First-principles data

AcCuTeO$_{6}$ (#149), +3.6% shear strain between [11-20] and [0001] | AM05 | net magnetic moment μ: 0.22 μB/atom
ZrMo$_{2}$SiC$_{4}$ (#156), -0.5% biaxial strain in the (10-10) plane | r2SCAN | average DOS within approximately ±0.2 eV of the Fermi level: 0.322 states/eV per atom | strain energy: 0.604 meV atom⁻¹ | mean in-plane stress σ$_{∥}$ (positive = tensile): -1.465 GPa
Li$_{4}$ZnN$_{2}$ (#166) | LDA | hole effective mass m$_{h}$* harmonically averaged over directions: 1.151 m0
ZrNbSi (#46) | GAM | cell volume per atom: 17.1 Å³/atom
As$_{2}$SSe$_{2}$ (#166), +3% biaxial strain in the (0001) plane, other dimensions held | r2SCAN+D3(BJ) | softest optical mode frequency at q = 0 (negative if unstable): -60.96 cm-1
Ca$_{2}$AlN$_{4}$ (#139) | r2SCAN (remark: doubtful) | E$_{f}$: -0.09 eV per atom
LaYO$_{2}$ (#166) | LDA (VWN) | computed E$_{gap}$: 0.00 eV
Ta2HfMoP4 (P3m1) | PET-MAD-S 1.6 (machine-learned potential) | arithmetic mean of the Voigt and Reuss shear moduli: 108.8 GPa | isotropic Young's modulus in the Voigt–Reuss–Hill (VRH) scheme: 265.2 GPa | elastic modulus C$_{11}$: 248.9 GPa | elastic modulus C$_{12}$: 74.60 GPa | elastic modulus C$_{13}$: 117.0 GPa | elastic modulus C$_{33}$: 334.3 GPa